1. Sc5Ge3 (space group P63/mcm), on the r2SCAN structure: RPA formation energy per atom -0.89 eV/atom
2. hexagonal Ti<sub>5</sub>Ge<sub>3</sub> (space group No. 193): vdW-DF-cx magnetization M 0.00 μB/atom
3. monoclinic LuCd<sub>4</sub>O(BO<sub>3</sub>)<sub>3</sub> (space group No. 8): B3LYP formation energy per atom -2.22 eV/atom
4. monoclinic Na<sub>2</sub>B<sub>8</sub>O<sub>13</sub> (space group No. 14): r2SCAN+rVV10 calculated bandgap energy 6.17 eV